Calculations on CuPt-ordered Ga2PAs (R3m) with PBEsol yield a volume per atom of 21 Å³ per atom.